Simulation summary

Mn₅Nb₄Zr in P4/mmm, (101) facet, 11.9 Å film | HSE06 | work function φ 3.8 eV
AgGeTaO5 in C2/c, Mg substituting for Ag, 1 in 4 | GGA-PBEsol | calculated widest gap in the density of states around E_F 2.054 eV | calculated highest occupied to lowest unoccupied eigenvalue gap 0.000 eV
Ba2AlSiP in P21/m, (010) surface, 17.3 Å film | LDA (remark: doubtful: it includes the strain energy of another functional's geometry) | surface energy σ 0.8 J/m2
Pd2AuTe6 in P-31m | vdW-DF3-opt1 (remark: doubtful: it includes the strain energy of another functional's geometry) | heat of formation -0.2 eV per atom